| crystal | symmetry | system | theory | remark | result |
|---|---|---|---|---|---|
| GeTiO4 | F-43m | in the GeSiO4 lattice | DFT-PBEsol | doubtful | ⟨dNN⟩ 1.665 Å |
| ZnMg5O6 | C2/m | biaxial ε∥ = -1%, (001) plane | PBEsol+D3 | - | mean atomic volume 9 Å³ per atom |
| WV2CN2 | Pm | - | SCAN | - | N(E) within ~0.2 eV of EF 0.271 states/eV per atom |
| HfSi4CGe4 | R3m | - | DFT-r2SCAN | - | mass per unit volume 5.112 g cm⁻³; ⟨dNN⟩ 2.260 Å; lattice parameter along the a axis 3.580 Å; c 52.09 Å; average distance from the Hf site to its 4 nearest neighbors 2.813 Å |